With r²SCAN, we obtain for Pt incorporated on the Si sublattice in NbSi₂ (P6₂22) a partial charge on platinum from Bader analysis of -1.32 e, an atomic magnetic moment of platinum of 0 μ_B, a V_rel of 5.6 Å3, a shortest platinum-silicon distance of 2.53 angstrom and a shortest platinum-niobium distance of 2.71 angstrom.

With r²SCAN, we obtain for an O atom (bonded to 1 In and 2 Ga; to 2 In and 1 Ga without the defect; 2.47 Å from the defect) at interstitial H (charge -1; as H on metal; nearest metals In at 1.8 Å, In at 2.1 Å, Ga at 2.7 Å, Ga at 2.8 Å and In at 3.2 Å) in amorphous 2:3:1 indium-gallium-zinc oxide (remark: not checked against measurements; a learned potential made the glass; the structure isn't a minimum in HSE06; usually not the lowest form at this charge; includes a lasting rearrangement of the glass; without the cell's charged background, about 0.2 eV higher per unit of positive charge; with the core hole its sign may differ) an initial-state chemical shift of the O 1s binding energy from its mean in the defect-free film of 0.23 eV and an O 1s binding energy shift without final-state effects, relative to the same atom in the absence of the defect of -0.12 eV.

Calculations on the reaction S-H* + SiH3(NiPr2) → S-SiH3* + HNiPr2 (first ligand exchange) on Ge(100)-(2×1) with 0.5 ML SH and 0.5 ML H, one of each per dimer, every SH on the same side of the dimer row (A = 1.28 nm² per surface cell) with r2SCAN+rVV10 (remark: not checked against measurements) yield a reactant adsorption energy (negative if bound) of -0.53 eV, an energy of the separated products relative to the separated reactants of -0.51 eV, a reaction energy from separated reactants to adsorbed products, before desorption of -0.95 eV and a product desorption energy of 0.44 eV.

With harmonic transition-state theory on rev-vdW-DF2, we obtain for the SiH₃N(CH₃)₂* → SiH₂N(CH₃)₂* + H* step on RhSi(011) with Si termination, MnP prototype, axes b < a < c, and 7.6 Cl per nm² preadsorbed (in-plane cell area 1.58 nm²) (remark: this method missed its lab check on clean surfaces' barriers; the layer rearranges into a higher form than its reference, and a lower one may exist; may be too fast, as any rise to the separated fragments isn't counted) a log10 of the forward rate constant in s⁻¹ at 200 °C of 12.9, a log10 of the forward rate constant in s⁻¹ at 300 °C of 12.9, a log10 of the forward rate constant in s⁻¹ at 400 °C of 13.0 and a common logarithm of the reaction probability per surface collision from the gas phase at 300 °C, layer blocking not included of 0.0.

With r2SCAN+rVV10//rev-vdW-DF2, we obtain for SiH3SiHSiH3 adsorbed on Si-terminated CoSi2(111) precovered with 0.7 iPr-dad per nm² (1.49 nm² cell, iPr-dad: 1,4-diisopropyl-1,4-diazabutadiene) (remark: the same calculation in rev-vdW-DF2 missed its lab check on clean surfaces; a pose with a barely broken bond is lower; an adsorbed state may be short-lived; a bond is so stretched that an adsorbate may be little more than its pieces; the clean surface was searched harder than the layer; the clean surface's cell may differ in width) a shift in adsorption energy vs. the clean surface (positive if weaker) of 0.55 eV.

With LDA on rescaled PBEsol geometries, we obtain for the surface step with line direction [11̄0] on the (110) plane of Rh (Fm3̄m) (vicinal model: unreconstructed (3 3 1̄), single-height steps, terrace width = 5.7 Å) (remark: such dipoles came out smaller than the few measured ones) a step-edge dipole p_step per unit cell along the step (positive if the work function drops) of -0.062 D.

With transition-state theory on rev-vdW-DF2//r2SCAN+rVV10, we obtain for the reaction O-Ge(OEt)3* + NH3 → O-Ge(NH2)(OEt)2* + EtOH (co-reactant's ligand exchange; following O-H* + Ge(OEt)4 → O-Ge(OEt)3* + EtOH; the grafted Ge is bonded to one O of the surface) on α-cristobalite SiO₂(101) with a single-silanol density of 4.9 nm⁻² (in-plane supercell area of 1.63 nm²) (remark: r2SCAN+rVV10 missed its lab check on barriers; a higher saddle may lie on the way; the products lie above the transition state) a log_10 r for barrier crossing from the gas phase (r in s⁻¹ per unoccupied site, p = 1 Torr, T = 100 °C) of 0.0, a log_10 r for barrier crossing from the gas phase (r in s⁻¹ per unoccupied site, p = 1 Torr, T = 200 °C) of 0.2, a log_10 r for barrier crossing from the gas phase (r in s⁻¹ per unoccupied site, p = 1 Torr, T = 300 °C) of 0.2, a log_10 r for barrier crossing from the gas phase (r in s⁻¹ per unoccupied site, p = 1 Torr, T = 400 °C) of 0.3, a lg(k/s⁻¹) for passage over the barrier from the adsorbed state at 100 °C of 2.0 and a lg(k/s⁻¹) for passage over the barrier from the adsorbed state at 200 °C of 3.9.

Calculations on a surface O atom (bonded to 3 Y, and to Mo of the adsorbate; 0.8 Å below the adsorbate-free surface's top heavy atom) beside reacted MoO2Cl2 (split into ClMoO2 (on O and Y) and Cl (on Y)) on hydroxylated cubic bixbyite Y₂O₃(111) (3.1 bridging OH/nm²) (0.52 nm⁻² coverage) with r2SCAN ΔSCF on r2SCAN+rVV10 geometries (remark: its lab check passed, but had no case like this; other products may be lower) yield an O 1s core ionization energy (relative to the vacuum level of the surface with no adsorbate, calibrated using one experimental peak) of 534.12 eV, an O 1s core-level shift with respect to the substrate line of 1.23 eV, an O 1s initial-state shift vs. the substrate line of 1.22 eV and a final-state term of ΔE_B(O 1s) relative to the substrate peak of 0.01 eV.

Calculations on the reaction Si-H* + InEt3 → Si-InEt2* + C2H6 (ligand exchange on a hydrogen-ended surface) on Si(100)-(2×1), with one H on each dimer atom (1.18 nm² cell) with r2SCAN+rVV10 yield an outward dipole change Δμ per cell (TS − initial surface) of 0.35 e Å, a Hirshfeld charge at the TS geometry of the Si atom taking part in the reaction of 0.00 e, a Hirshfeld charge at the TS geometry of the H atom taking part in the reaction of -0.03 e, a Hirshfeld charge at the TS geometry of the In atom taking part in the reaction of 0.47 e, a Hirshfeld charge at the TS geometry of the C atom taking part in the reaction of -0.15 e and a difference in surface-normal dipole per cell, reacted surface without any gaseous product minus the step's starting surface (positive towards the vacuum) of 0.20 e Å.

Calculations on the removal of one surface atom as SiI(g) on initially bare 4H-SiC(112̄0) after adsorption of 7.5 I per nm² (surface area of 1.07 nm² per cell) with r2SCAN+rVV10 (remark: not checked against measurements; an upper bound) yield an energy cost of removal at the easiest site found, with any ligands abstracted from the surface of 7.86 eV.

With r2SCAN+rVV10, we obtain for a C atom (in C6H16HfN2; bonded to 2 H, N and C; one of 2 alike) of the adsorbed product of the step O-H* + O-Hf(NEtMe)3* → (O)2Hf(NEtMe)2* + HNEtMe (earlier: Hf(NEtMe)4 binds at O-H and loses NEtMe as HNEtMe) on non-crystalline HfO₂ carrying 6.7 OH per nm² of surface (0.84 nm⁻² coverage) (remark: one small patch, and a learned potential made the glass; the product may have lower forms) a r(C-H) of 1.10 angstrom, a r(C-N) of 1.46 angstrom, a r(C-C) of 1.53 angstrom and a height along the surface normal, measured from the adsorbate-free slab's topmost heavy atom of 2.4 angstrom.

Calculations on the etch step *Ga + *NH + HF(g) + NH3(g) → *Ga-F + *NH-H + NH3(g) (HF splitting its H-F bond over Ga and NH, with NH3 as the proton's relay) on NH₂/H-terminated GaN(101̄0) (one NH₂ per surface Ga, one H per surface N) (simulation cell of 0.99 nm²) with RPBE//r2SCAN+rVV10 (remark: not checked against measurements; a barrierless path may exist; a higher saddle may lie on the way; other bonds change too; the saddle covers only a later part of the step; the saddle covers only part of the step) yield an E_a,rev (from an intermediate) of 0.73 eV.

With PBEsol on r2SCAN+rVV10 geometries, we obtain for a shorted capacitor of tetragonal (P4mm) PbZr0.5Ti0.5O3 (001) between V(001) electrodes (16 cation planes thick, ending in (Zr,Ti)O2 below and PbO above, ordered alloy, bcc V strained to fit the film, single domain, polarized away from the top interface) (remark: the same calculation in HSE06 missed its lab check; the electrode is strained by up to 5.3%; an interface reacted; carriers spilled into the film in r2SCAN+rVV10, so barriers and fields reflect a pinned band edge, not the interface) an electron barrier Φ_e at the interface with negative bound polarization charge of 1.02 eV, a φ_Bn at the interface where P points from the film into the electrode of -0.32 eV, a p-type Schottky barrier with polarisation pointing away from the interface of 1.39 eV and a hole SBH at the interface on the head side of the polarization vector of 2.74 eV.

Calculations on cyclo-CH(SiI)CHCHCHCH/Ti₅Si₃(0001) (Si/Ti termination) with rev-vdW-DF2 (remark: the program warned about an electronic state; some starts fell apart, so it may be short-lived) yield a closest I(ads)–Ti(surf) contact of 2.87 angstrom, a closest Si(ads)–Ti(surf) contact of 2.41 angstrom, a shortest silicon-silicon bond from adsorbate to surface of 2.52 angstrom, a closest C(ads)–Ti(surf) contact of 2.05 angstrom, a closest C(ads)–Si(surf) contact of 2.13 angstrom and an I-Si bond length of the adsorbed species of 2.81 angstrom.

With r2SCAN+rVV10, we obtain for a neutral Sb atom on N's site in H-covered AlN(0001) surface (top layer 75% H-covered, surface cell of 1.00 nm²) (remark: charges from the smooth valence density) a Bader charge of the Sb atom (in the sixth atomic layer) of -2.10 e.

With r2SCAN ΔSCF, we obtain for an O atom (neighbours Ga at 1.81 Å (which has 4 O), Ga at 1.85 Å (4 O), In at 2.52 Å (6 O); 2.66 Å from the defect) at interstitial H (charge -1; as H on metal; nearest metals Zn at 1.6 Å, Ga at 2.2 Å, Ga at 2.6 Å, Ga at 3.0 Å and Zn at 3.1 Å) in amorphous 1:1:4 indium-gallium-zinc oxide (remark: not checked against measurements; a learned potential made the glass; usually not the lowest form at this charge; includes a lasting rearrangement of the glass; without the cell's charged background, about 0.2 eV higher per unit of positive charge) an O 1s BE shift vs. mean O BE of the defect-free film of -0.41 eV.

Calculations on GaMe3 adsorbed on hydroxylated monoclinic ZrO2(-111), with 2.3 terminal OH, 2.3 bridging OH and 2.3 H2O per nm² (intact molecule, surface coverage 0.75 nm^-2) with RPBE-D3//r2SCAN+rVV10 (remark: not checked against measurements; a bond of the surface opens) yield a ΔE_ads (negative means binding) of -0.81 eV.

Calculations on an ordered monolayer of the carboxylic acid C7HF5O2 (R-COOH → RCOO* + ½ H2, R = pentafluorophenyl) on (111) face of bare nickel with BEEF-vdW on rev-vdW-DF2 geometries (remark: not checked against measurements; a small difference, which magnifies errors) yield an energy change per molecule added on taking the packing density from 2.75 to 3.21 per nm² (negative if energy is released) of -1.3 eV and an energy change per molecule added on taking the packing density from 3.21 to 3.85 per nm² (negative if energy is released) of -1.6 eV.

Calculations on the formation of NH₂* and H* from NH₃* on the Mo(321) slab with Cp preadsorbed at a surface density of 2.4 nm⁻² (in-plane cell area 1.67 nm²) with rev-vdW-DF2 (remark: not checked against measurements; the layer rearranges into a lower form than its reference; the layer has a lower arrangement that the search missed) yield a ΔE_r (each adsorbed species calculated separately) of -1.41 eV.

Calculations on a C atom (in a molecule with no bond to the surface; bonded to H and 2 C; one of 3 alike) of intact adsorbed Ir(acac)3 on (0001)-oriented α-Al₂O₃ with its surface hydroxylated to 15.3 bridging OH per nm² (0.73 nm⁻² coverage) with r2SCAN on r2SCAN+rVV10 geometries yield a ground-state Bader charge of C of -0.01 e, a C Bader charge (core-hole state, incl. hole charge) of -1.27 e and a Bader electrons gained by the adsorbate upon core-hole creation (overestimates the charge transfer) of 0.05.

With LAK on r2SCAN geometries, we obtain for an In atom (neighbours O at 2.06, 2.15, 2.18, 2.19, 2.20 and 2.29 Å; nearest metal Ga at 3.00 Å; 3.15 Å from the defect) at interstitial H (charge +1; as a hydroxyl; nearest metals Ga at 2.5 Å, Ga at 2.6 Å, Ga at 2.8 Å, Ga at 2.9 Å and In at 3.1 Å) in amorphous indium-gallium oxide (1:2 In:Ga) (remark: such values missed their lab check, which had only other elements; a learned potential made the glass; includes a lasting rearrangement of the glass) a C_Q(¹¹⁵In) of 197 MHz and a quadrupolar asymmetry parameter η_Q of 0.50.

Calculations on a bilayer of H-MoSeTe (Se-Mo-Te from the bottom) on H-MoSeTe (Te-Mo-Se from the bottom) sliding from AbA BcB to AbA CaC stacking (stacking sequence read from the bottom up, capital letters denote anions) with optB86b-vdW (remark: not checked against measurements) yield a cell parameter a (kept at the isolated-layer value) of 3.405 angstrom, a change in the potential step ΔV = V(vacuum above) − V(vacuum below) of 145.0 mV, a switchable out-of-plane polarization P_2D (half the absolute change in dipole per area) of 0.642 pC/m, a 2D elastic stiffness constant C11 of the monolayer of 102.0 N/m and a 2D elastic stiffness constant C12 of the monolayer of 21.4 N/m.

Calculations on OsSi (Pm3̄m) with PBEsol on rescaled r2SCAN geometries (remark: not checked against measurements) yield a bulk Sharvin conductance per unit area in the [100] direction at 300 K of 0.445 ×10¹⁵ S/m².

With LAK with a full core hole on r2SCAN geometries, we obtain for an O atom (neighbours Ga at 1.89 Å (which has 4 O), Zn at 1.92 Å (3 O), Zn at 2.15 Å (4 O), Zn at 2.25 Å (5 O)) in amorphous Ga-Zn oxide (Ga:Zn = 1:5) (defect-free, quenched sample 3, 1 eV broadening, energy scale calibrated to ZnO's measured peak) (remark: such values missed their lab check; a learned potential made the glass) an O K-edge onset energy (σ = 0.25 Mb) of 532.09 eV, an O K-edge absorption centroid position in the 528–548 eV window of 538.16 eV and an energy position E_max of the only O K-edge XAS maximum of 533.9 eV.